First-principles data

With r2SCAN+rVV10, we obtain for ordered Mg0.5Hg0.5O [R-3m] a density ρ of 8.12 g/cm^3, an energy above the convex hull of competing phases of 1 meV per atom and a cohesive energy of 3.80 eV per atom.
With r2SCAN meta-GGA, we obtain for a (041)-oriented surface of lithium cobalt boride LiCoB4 [Pbam] a WF of 4.78 eV.